First-principles data

| crystal | symmetry | method | result |
|---|---|---|---|
| WTiS2Se2 | P3m1 | rev-vdW-DF2 | theoretical density 6.353 g/cc; mean NN distance 2.466 Å; unit-cell parameter a 3.308 Å; c 12.52 Å; mean bond length between the Ti site and its 6 nearest neighbours 2.483 Å |
| HgSnNP | P6̄m2, #187 | rev-vdW-DF2 | theoretical density 7.141 g/cc; mean NN distance 2.504 Å; unit-cell parameter a 4.337 Å; c 5.200 Å; mean bond length between the Sn site and its 3 nearest neighbours 2.504 Å |